DFT results

1. reaction W((CH3)3CN)2(N(CH3)2)* → W((CH3)3CN)(N(CH3)2)* + (CH3)3CN* on W(110): rev-vdW-DF2 W-N distance in the transition state (breaking bond) 2.63 Å, magnitude of the transition state's imaginary frequency (rigid slab) 134 cm-1, net Bader charge on the adsorbate in the transition state -1.53 e, zero-point correction to the forward barrier -0.07 eV